DFT results

stibnite Sb2S3 (Pnma), W on Sb's site, on the 4c site with 5 S neighbours at a mean 2.70 Å
functional: r2SCAN+rVV10
remark: the spin is unsure
W local moment for q = +1 (PAW sphere): 1.50 μB
W local moment for q = 0 (PAW sphere): 2.19 μB
W local moment for q = -2 (PAW sphere): 2.13 μB